DFT results

compound	space group	functional	ΔH_mix relative to ZrGeO4 (I41/a) and ZrSiO4 (I41/a) [meV atom⁻¹]
Zr2SiGeO8	I-4	rev-vdW-DF2	5.577